First-principles data

Q: What does r²SCAN+D4 give for KF in Fm-3m?
A: The isotropic shear modulus is 18.4 GPa, the isotropic modulus of elasticity E is 47.2 GPa, the orientation-averaged Poisson's ratio is 0.283, the c<sub>11</sub> is 79.8 GPa, the c<sub>12</sub> is 14.3 GPa and the c<sub>13</sub> is 14.3 GPa.
In experiments on it, the shear modulus is 16.88 GPa (rock salt, 298 K, Hill average of single-crystal constants, ultrasonic pulse), the Young's modulus is 41 GPa, the Poisson's ratio is 0.275 (rock salt, 295 K, Hill average of single-crystal constants, ultrasonic pulse), the C11 is 65.8 GPa (rock salt, single crystal) and the C12 is 14.6 GPa (NaCl type, single crystal, 298 K).

Q: What does r²SCAN+rVV10, harmonic give for Bi<sub>2</sub>MnTe<sub>4</sub> in #166 (remark: without LO-TO splitting)?
A: The highest optical phonon frequency at Γ is 157 1/cm.

Task: estimate the G0W0 from r²SCAN result for β-Ga<sub>2</sub>O<sub>3</sub> in #12 (single point on the r2SCAN geometry).
Answer: calculated energy gap 4.84 eV
When it is measured, the band gap is 4.9 eV (direct).

Q: What does OFR2 give for alpha-TiPt?
A: The μ<sub>spin</sub>(Ti) is 0.00 Bohr magnetons.

Q: What does DFT (PBE) give for AlVTe<sub>2</sub>O<sub>8</sub> in #14?
A: The E<sub>form</sub> is -1.81 eV per atom.

Q: What does PET-OMAD, Reuss's bound at 300 K, on a structure that the potential relaxed and DFT didn't give for bertrandite Be<sub>4</sub>Si<sub>2</sub>O<sub>7</sub>(OH)<sub>2</sub>?
A: The compression modulus is 60 GPa.
When it is measured, the bulk modulus is 70 GPa (bertrandite, single crystal, isothermal, static compression).

Q: What does HSE06 hybrid DFT give for LaB6 in Pm-3m?
A: The E<sub>form</sub> is -0.59 eV per atom.
Experiment gives it a formation enthalpy of -400.4 kJ/mol (298 K, solution calorimetry in Pt).

Task: estimate the r2SCAN meta-GGA result for perovskite SmScO<sub>3</sub>.
Answer: c<sub>33</sub> 298 GPa, c<sub>44</sub> 88.4 GPa and c<sub>66</sub> 108 GPa

Q: What does vdW-DF2 give for Li2MoO3(TeO3) in P21/c?
A: The cell length a is 5.484 angstrom, the b is 13.572 angstrom, the unit-cell parameter c is 8.599 angstrom and the beta is 124.67 degrees.

Task: estimate the HSE06+D3 result for CdCl2-type FeCl<sub>2</sub> (remark: D3 may have made this false).
Answer: cell length a 3.559 angstrom and unit-cell parameter c 17.224 angstrom
When it is measured, a = 3.579 Å (CdCl2 type).

Task: estimate the HSE06+D3 result for Th<sub>2</sub>S<sub>3</sub> in #62.
Answer: E<sub>form</sub> -2.27 eV per atom
Experimentally, it has a formation enthalpy of -262 kcal/mol (298 K).

Task: estimate the r²SCANh result for layered Cs<sub>3</sub>Sb<sub>2</sub>I<sub>9</sub> (geometry: r2SCAN-rVV10).
Answer: calculated direct band gap 1.97 eV